Rh4NiCu5 [P3m1], +1% biaxial strain in the (0001) plane, other dimensions held
functional: DFT (PBEsol)
average nearest-neighbor distance: 2.565 Å
minimum first-shell coordination distance d_min of Rh: 2.541 Å
longest Rh–X distance (X = first-shell neighbor): 2.657 Å

Ge4 Mn1 Ni3 Sc2 [P-4m2, tetragonal], at the lattice parameters of Y2Ni3MnGe4
functional: DFT (PBEsol)
average nearest-neighbor distance: 2.482 Å
average of the 16 shortest interatomic distances from the Sc site: 3.109 Å

As4 Ba3 Bi1 [Immm, orthorhombic], uniaxially strained by +2.25% along [001], zero transverse strain
functional: r2SCAN meta-GGA
average nearest-neighbor distance: 2.882 Å
minimum first-shell coordination distance d_min of As: 2.456 Å
longest As–X distance (X = first-shell neighbor): 2.456 Å

NiO [I4/m], on the lattice of ZnO
functional: DFT (PBEsol)
average nearest-neighbor distance: 1.918 Å
average of the 4 shortest interatomic distances from the Ni site: 1.979 Å

Cs1 Hg1 N3 O6 [R3, rhombohedral], -4.5% (0001) biaxial strain, out-of-plane dimension fixed
functional: HSE06 hybrid DFT
average nearest-neighbor distance: 1.515 Å
minimum first-shell coordination distance d_min of Cs: 3.065 Å
longest Cs–X distance (X = first-shell neighbor): 3.240 Å

Cd2 Mn1 [P4/mmm, tetragonal], at the lattice parameters of MnAl2
functional: DFT (PBEsol)
average nearest-neighbor distance: 2.484 Å
average of the 10 shortest interatomic distances from the Cd site: 2.712 Å

Au2 Cu1 O4 P1 [P1, triclinic], at the lattice parameters of Au2CuAsO4
functional: DFT (PBEsol)
average nearest-neighbor distance: 1.747 Å
average of the 4 shortest interatomic distances from the P site: 1.569 Å

Sb4 Sc5 Se1 [Immm, orthorhombic], at the lattice parameters of Sc5Sb4S
functional: r2SCAN meta-GGA
average nearest-neighbor distance: 2.864 Å
average of the 6 shortest interatomic distances from the Se site: 2.838 Å

Li3 Mn1 Zn4 [P4/mmm, tetragonal], at the lattice parameters of MnAg3Zn4
functional: DFT (PBEsol)
average nearest-neighbor distance: 2.688 Å
average of the 12 shortest interatomic distances from the Li site: 2.777 Å

Cl1 O1 Yb1 [R-3m, rhombohedral], uniaxially strained by -3% along [11-20], zero transverse strain
functional: HSE06+D3
average nearest-neighbor distance: 2.346 Å
minimum first-shell coordination distance d_min of Cl: 2.703 Å
longest Cl–X distance (X = first-shell neighbor): 2.744 Å

Ag1 Ca1 Ga3 [I4mm, tetragonal], at the lattice parameters of BaAgGa3
functional: DFT (PBEsol)
average nearest-neighbor distance: 2.777 Å
average of the 16 shortest interatomic distances from the Ca site: 3.491 Å

F6 Hf1 Nb1 [Fm-3m, cubic], +1% (111) biaxial strain, out-of-plane dimension fixed
functional: r2SCAN meta-GGA
average nearest-neighbor distance: 2.035 Å
minimum first-shell coordination distance d_min of F: 2.019 Å
longest F–X distance (X = first-shell neighbor): 2.149 Å

Hf4AuCdC2 [P-6m2], on the lattice of Hf4AuZnC2
functional: r2SCAN meta-GGA
average nearest-neighbor distance: 2.428 Å
average of the 12 shortest interatomic distances from the Cd site: 3.159 Å

B1 YN, -1.5% (111) biaxial strain, out-of-plane dimension fixed
functional: HSE06 hybrid DFT
average nearest-neighbor distance: 2.416 Å
minimum first-shell coordination distance d_min of Y: 2.416 Å
longest Y–X distance (X = first-shell neighbor): 2.416 Å

Ga2 S1 Se1 Te1 [Cc, monoclinic], shear strain of +4.5% between the [010] and [001] directions
functional: r2SCAN meta-GGA
average nearest-neighbor distance: 2.388 Å
minimum first-shell coordination distance d_min of Ga: 2.292 Å
longest Ga–X distance (X = first-shell neighbor): 2.578 Å

Co2 Ir3 Rh1 W4 [C2, monoclinic], at the lattice parameters of Ru4Ir3RhCo2
functional: DFT (PBEsol)
average nearest-neighbor distance: 2.566 Å
average of the 12 shortest interatomic distances from the W site: 2.630 Å

Cd3 O1 Si1 [Imma, orthorhombic], at the lattice parameters of Ca3SiO
functional: r2SCAN meta-GGA
average nearest-neighbor distance: 2.508 Å
average of the 2 shortest interatomic distances from the Cd site: 2.484 Å

Ag6 Cu1 [C2/m, monoclinic], shear strain of +3.6% between the [100] and [010] directions
functional: r2SCAN meta-GGA
average nearest-neighbor distance: 2.741 Å
minimum first-shell coordination distance d_min of Cu: 2.721 Å
longest Cu–X distance (X = first-shell neighbor): 2.937 Å

Al1 Co6 Sn5 [Cmmm, orthorhombic], at the lattice parameters of Co6Ga5Al
functional: r2SCAN meta-GGA
average nearest-neighbor distance: 2.416 Å
average of the 8 shortest interatomic distances from the Sn site: 2.470 Å

Li1 Ni2 [Pnma, orthorhombic], at the lattice parameters of MgNi2
functional: r2SCAN meta-GGA
average nearest-neighbor distance: 2.467 Å
average of the 12 shortest interatomic distances from the Li site: 2.620 Å

In4 Li1 Mg1 Sr6 [C2/m, monoclinic], uniaxially strained by -1.5% along [100], zero transverse strain
functional: r2SCAN meta-GGA
average nearest-neighbor distance: 3.480 Å
minimum first-shell coordination distance d_min of In: 3.454 Å
longest In–X distance (X = first-shell neighbor): 3.575 Å

Cd4 Mg1 Te7 Zn2 [Imm2, orthorhombic], uniaxially strained by +2% along [100], zero transverse strain
functional: r2SCAN meta-GGA
average nearest-neighbor distance: 2.774 Å
minimum first-shell coordination distance d_min of Zn: 2.693 Å
longest Zn–X distance (X = first-shell neighbor): 2.712 Å

O8 P2 Rb1 Ta1 [C2/m, monoclinic], uniaxially strained by +1.5% along [001], zero transverse strain
functional: HSE06 hybrid DFT
average nearest-neighbor distance: 1.685 Å
minimum first-shell coordination distance d_min of Ta: 1.935 Å
longest Ta–X distance (X = first-shell neighbor): 1.965 Å

Ag4 Ga4 Se7 Te1 [P3m1, trigonal], at the lattice parameters of In4Ga4Se7Te
functional: rev-vdW-DF2
average nearest-neighbor distance: 2.543 Å
average of the 4 shortest interatomic distances from the Ag site: 2.545 Å

As2 Ni1 W1 [P63/mmc, hexagonal], at the lattice parameters of NiWP2
functional: r2SCAN meta-GGA
average nearest-neighbor distance: 2.332 Å
average of the 6 shortest interatomic distances from the As site: 2.381 Å

Al3 Ga1 N7 Sc3 [R3m, rhombohedral], uniaxially strained by +2% along [1-100], zero transverse strain
functional: r2SCAN meta-GGA
average nearest-neighbor distance: 2.122 Å
minimum first-shell coordination distance d_min of Al: 2.087 Å
longest Al–X distance (X = first-shell neighbor): 2.141 Å

NbW2S5Te [Cm], -1.5% biaxial strain in the (010) plane, other dimensions held
functional: r2SCAN+D3(BJ)
average nearest-neighbor distance: 2.436 Å
minimum first-shell coordination distance d_min of W: 2.374 Å
longest W–X distance (X = first-shell neighbor): 2.704 Å

scheelite-type YVO4, uniaxially strained by -4.5% along [001], zero transverse strain
functional: HSE06 hybrid DFT
average nearest-neighbor distance: 1.806 Å
minimum first-shell coordination distance d_min of Y: 2.305 Å
longest Y–X distance (X = first-shell neighbor): 2.341 Å

Co2 Hf2 In1 Ir2 Sn1 [P-4m2, tetragonal], at the lattice parameters of Hf2Ir2Co2ZnIn
functional: r2SCAN meta-GGA
average nearest-neighbor distance: 2.712 Å
average of the 8 shortest interatomic distances from the Sn site: 2.713 Å

perovskite SrBiO3, shear strain of +2.25% between the [100] and [010] directions
functional: HSE06 hybrid DFT
average nearest-neighbor distance: 2.209 Å
minimum first-shell coordination distance d_min of Bi: 2.094 Å
longest Bi–X distance (X = first-shell neighbor): 2.354 Å

CoFe5 [Amm2], +2.4% uniaxial strain along [100], other dimensions held
functional: DFT (PBEsol)
remark: doubtful
average nearest-neighbor distance: 2.418 Å
minimum first-shell coordination distance d_min of Co: 2.422 Å
longest Co–X distance (X = first-shell neighbor): 2.454 Å

Mo3 Se6 Te2 Ti1 [Imm2, orthorhombic], +2.25% (010) biaxial strain, out-of-plane dimension fixed
functional: r2SCAN+D3(BJ)
average nearest-neighbor distance: 2.581 Å
minimum first-shell coordination distance d_min of Ti: 2.559 Å
longest Ti–X distance (X = first-shell neighbor): 2.615 Å